Computed values

Q: What does r2SCAN on HSE06 geometries give for Ga on P's site in zinc-blende GaP (space group F-43m) (charge +1, spin 3/2, about Td symmetry, nucleus: P with 4 Ga at 2.35 to 2.36 Å, 7.72 Å from the atom with the most spin, mean of 12 alike) (remark: the ground state is unsure)?
A: The atomic spin population (Voronoi partitioning) is 0.017 electrons.

Task: estimate the HSE06 result for a Sn-vacancy complex (Sn$_{\mathrm{C}}$–V$_{\mathrm{C}}$) in cubic C (space group Fd$\bar{3}$m, cubic) (charge +1, spin 1/2, about C2h symmetry, nucleus: Sn with 6 C at 2.09 to 2.10 Å, part of the defect, 2.09 Å from the atom with the most spin).
Answer: atomic spin population (Voronoi partitioning) -0.003 electrons, spin-up minus spin-down s occupation in the atom's PAW sphere -0.022 electrons, integrated p spin density inside the atomic PAW sphere -0.049 electrons, d contribution to the site's PAW-sphere spin magnetisation 0.121 electrons and f component of the site's PAW-sphere spin magnetisation 0.005 electrons

Task: estimate the DD-PBE0 on HSE06 geometries result for S replacing O (S$_{\mathrm{O}}$) in HfZrO$_4$ (space group Pc, monoclinic) (polar orthorhombic phase, Hf and Zr in alternate (001) planes, charge +3, spin 1/2, on the O site with 2 Hf and 1 Zr at a mean 2.11 Å, about C1 symmetry, nucleus: Hf with 6 O at 1.97 to 2.31 Å and 1 S at 2.51 Å, 2.51 Å from the atom with the most spin) (remark: this charge is never the stable one).
Answer: atomic spin population (Voronoi partitioning) 0.090 electrons

Task: estimate the DD-PBE0 on HSE06 geometries result for Cd replacing Si (Cd$_{\mathrm{Si}}$) in beta-Si$_3$N$_4$ (space group P6$_3$/m, hexagonal) (charge 0, spin 1, about Cs symmetry, nucleus: Si with 4 N at 1.71 to 1.73 Å, 1.73 Å from the atom with the most spin, mean of 3 alike).
Answer: atomic spin population (Voronoi partitioning) 0.001 electrons

Task: estimate the DD-PBE0 on HSE06 geometries result for Be on Si's site next to P on Si's site in 4H-SiC (space group P63mc) (4H polytype, charge 0, spin 1/2, on the hexagonal site of Si and the quasi-cubic site of Si, about C1 symmetry, nucleus: Si with 4 C at 1.86 to 1.90 Å, 1.86 Å from the atom with the most spin, the highest in isotropic coupling's size of 3 such).
Answer: atomic spin population (Voronoi partitioning) 0.008 electrons

Task: estimate the PBEsol on HSE06 geometries result for In on P's site in zinc-blende InP (space group F-43m) (charge +3, spin 1/2, about Cs symmetry, nucleus: P with 4 In at 2.49 to 2.57 Å, 4.51 Å from the atom with the most spin, mean of 2 alike) (remark: this charge is never the stable one).
Answer: atomic spin population (Voronoi partitioning) 0.049 electrons

Q: What does DD-PBE0 on HSE06 geometries give for a defect pair of Si replacing As and a vacancy on the Ga sublattice (Si$_{\mathrm{As}}$–V$_{\mathrm{Ga}}$) in GaAs (charge -1, spin 1/2, about Cs symmetry, nucleus: Ga with 4 As at 2.45 to 2.48 Å, 6.04 Å from the atom with the most spin, mean of 2 alike) (remark: this charge is never the stable one)?
A: The atomic spin population (Voronoi partitioning) is 0.017 electrons.

Q: What does r2SCAN on HSE06 geometries give for a defect pair of N replacing O and the H interstitial (N$_{\mathrm{O}}$–H$_{\mathrm{i}}$) in ferroelectric orthorhombic HfO$_2$ (charge +1, spin 1/2, on the O site with 3 Hf at a mean 2.10 Å, about C1 symmetry, nucleus: Hf with 6 O at 2.03 to 2.25 Å and 1 N at 2.22 Å, 2.22 Å from the atom with the most spin) (remark: this charge is never the stable one; the electron may be partly the host's own)?
A: The atomic spin population (Voronoi partitioning) is -0.006 electrons.

Q: What does DD-PBE0 on HSE06 geometries give for Au on Si's site next to Ga on Si's site in diamond cubic Si (space group Fd-3m) (charge 0, spin 1, about C3v symmetry, nucleus: Si with 3 Si at 2.34 to 2.37 Å and 1 Ga at 2.39 Å, 4.01 Å from the atom with the most spin, mean of 3 alike) (remark: the ground state is unsure)?
A: The atomic spin population (Voronoi partitioning) is 0.028 electrons.

Q: What does r2SCAN on HSE06 geometries give for Ir on Sn's site in rutile SnO2 (space group P42/mnm) (charge +1, spin 1, about D2h symmetry, nucleus: Sn with 6 O at 2.05 to 2.15 Å, 3.73 Å from the atom with the most spin, mean of 4 alike)?
A: The atomic spin population (Voronoi partitioning) is 0.002 electrons.

Task: estimate the PBEsol on HSE06 geometries result for a defect pair of C replacing O and C replacing O (C$_{\mathrm{O}}$–C$_{\mathrm{O}}$) in monoclinic ZrO$_2$ (charge -1, spin 1/2, on the O site with 4 Zr at a mean 2.21 Å and the O site with 3 Zr at a mean 2.09 Å, about C1 symmetry, nucleus: Zr with 6 O at 2.03 to 2.51 Å and 1 C at 2.26 Å, 2.26 Å from the atom with the most spin) (remark: this charge is never the stable one).
Answer: atomic spin population (Voronoi partitioning) 0.101 electrons

Task: estimate the HSE06 result for Os on Ti's site in rutile TiO2 (space group P42/mnm) (charge +3, spin 1/2, about D2h symmetry, nucleus: Os with 6 O at 1.84 to 1.88 Å, part of the defect and with the most spin).
Answer: atomic spin population (Voronoi partitioning) 0.680 electrons, spin-up minus spin-down s occupation in the atom's PAW sphere 0.040 electrons, integrated p spin density inside the atomic PAW sphere 0.006 electrons, d contribution to the site's PAW-sphere spin magnetisation 0.700 electrons and f component of the site's PAW-sphere spin magnetisation -0.011 electrons

Q: What does HSE06 give for the W interstitial (W$_{\mathrm{i}}$) in GaN (charge +2, spin 1, about Cs symmetry, nucleus: Ga with 4 N at 1.92 to 1.97 Å, 3.29 Å from the atom with the most spin, mean of 2 alike)?
A: The atomic spin population (Voronoi partitioning) is 0.011 electrons, the spin-up minus spin-down s occupation in the atom's PAW sphere is 0.002 electrons, the integrated p spin density inside the atomic PAW sphere is 0.002 electrons and the d contribution to the site's PAW-sphere spin magnetisation is 0.001 electrons.

Q: What does HSE06 give for a N-vacancy complex (N$_{\mathrm{Ge}}$–V$_{\mathrm{Ge}}$) in Ge (at the measured lattice, charge 0, spin 1/2, about Cs symmetry, nucleus: Ge with 4 Ge at 2.44 to 2.48 Å, 5.86 Å from the atom with the most spin, mean of 2 alike) (remark: probably depends on the cell's size; sensitive to the k-mesh)?
A: The atomic spin population (Voronoi partitioning) is 0.038 electrons, the spin-up minus spin-down s occupation in the atom's PAW sphere is 0.004 electrons and the integrated p spin density inside the atomic PAW sphere is 0.021 electrons.

Task: estimate the PBEsol on HSE06 geometries result for Tc replacing Mg (Tc$_{\mathrm{Mg}}$) in MgO (charge +1, spin 1, about D4h symmetry, nucleus: Tc with 6 O at 2.05 to 2.12 Å, part of the defect and with the most spin).
Answer: atomic spin population (Voronoi partitioning) 1.537 electrons

Task: estimate the PBEsol on HSE06 geometries result for a defect pair of F replacing O and Hf replacing La (F$_{\mathrm{O}}$–Hf$_{\mathrm{La}}$) in A-type La$_2$O$_3$ (charge -1, spin 1/2, on the O site with 6 La at a mean 2.73 Å, about C1 symmetry, nucleus: La with 7 O at 2.32 to 2.73 Å, 3.85 Å from the atom with the most spin) (remark: the cell is far too small for this state).
Answer: atomic spin population (Voronoi partitioning) 0.006 electrons